Simulation summary

H-covered Si(001)-2×1, reaction AsH3(g) + H* → AsH2* + H2(g) (exchange with a surface group; the two bonds swap partners) at a surface Si atom, 2.36 nm² cell / transition-state theory on ωB97M-V//r2SCAN+rVV10 with a CCSD(T) cluster correction (remark: not checked against measurements) / log10 of the rate of crossing the barrier in s⁻¹ (from the gas at 1 Torr, per free site, 400 °C): -13.3 / log10 of the rate of crossing the barrier in s⁻¹ (from the gas at 1 Torr, per free site, 600 °C): -9.5 / log10 of the rate of crossing the barrier in s⁻¹ (from the gas at 1 Torr, per free site, 800 °C): -7.1 / log10 of the rate of crossing the barrier in s⁻¹ (from the gas at 1 Torr, per free site, 1000 °C): -5.4 / log10 of the rate constant of crossing the barrier in s⁻¹ (from the adsorbed state, 400 °C): -5.5 / log10 of the rate constant of crossing the barrier in s⁻¹ (from the adsorbed state, 600 °C): -1.4